[hybrid DFT (HSE06)] zirconium molybdenum carbide (ZrMo₅C₆) [P4/mmm] (remark: doubtful: it includes the strain energy of another functional's geometry): formation energy = 0.02 eV/atom
[rSCAN] Mg-Sc-Ag compound Mg₂Sc₂Ag₃ [R3̄m] (remark: doubtful: it includes the strain energy of another functional's geometry): formation energy = -0.18 eV/atom
[DFT-LDA] spinel Sc₂MgSe₄: formation energy = -1.59 eV/atom
[DFT (r2SCAN)] Fe-In compound Fe₅In [P3̄m1]: formation energy = 0.08 eV/atom
[revTPSS] Mo-Ru-Ni compound MoRuNi₂ [Pmm2]: formation energy = 0.00 eV/atom
[hybrid DFT (HSE06)] InVSe2 [P-6m2]: formation energy = -0.64 eV/atom
[LAK] ordered SiSe₀.₅S₁.₅ [C2] (remark: doubtful: it includes the strain energy of another functional's geometry): formation energy = -0.69 eV/atom
[r2SCAN+D3(BJ)] AgBSe2 [Cc] (remark: doubtful: it includes the strain energy of another functional's geometry): formation energy = -0.07 eV/atom